Computed values

1. VLiO2 (space group Cm): GGA-PBE mass per unit volume 4.34 g/cc, energy relative to competing phases -24 meV atom⁻¹, cohesive energy E_c 5.59 eV atom⁻¹ [experiment: VLiO2 (R-3m): density 4.4 g/cm³]
2. BiTlK2 (space group Fm-3m): r²SCAN+rVV10 elastic shear modulus 12.1 GPa, Young's modulus 30.2 GPa
3. InCsBr3 (space group P21/c): HSE theoretical E_g^dir 3.93 eV
4. Mn5CuNa4O10 (space group P-1): r²SCAN+U mass per unit volume 4.59 g/cc, energy relative to competing phases 45 meV atom⁻¹